Calculated properties

We ran r2SCAN+rVV10 on interstitial Si inside the layer in free-standing monolayer 2H-MoS2 (remark: the same atoms are lower as another defect; not checked against measurements) and found that its binding energy of the free neutral atom to the sheet (positive if bound) is 0.63 eV.
We ran r2SCAN+rVV10 on Mo_ad on free-standing ML 2H-WSe2 (remark: the same atoms are lower as another defect; not checked against measurements) and found that its binding energy of the free neutral atom to the sheet (positive if bound) is 0.73 eV.
When interstitial vanadium inside the layer in free-standing monolayer 2H-WS2 is calculated with r2SCAN+rVV10 (remark: the same atoms are lower as another defect; not checked against measurements), the binding energy of the free neutral atom to the sheet (positive if bound) is 0.38 eV.